| Formula | Space group | Method | Calculated lowest direct bandgap [eV] |
|---|---|---|---|
| Rb3AsSe4 | I-43m | HSE06 | 2.31 |